Computed values

WC gives Sc2SbPO6 (space group R3m) an electron band mass of 0.98 m_e.

AM05 predicts that Ag2CuSiO4 (space group I-4) has a net spin moment of 0.08 μB/atom.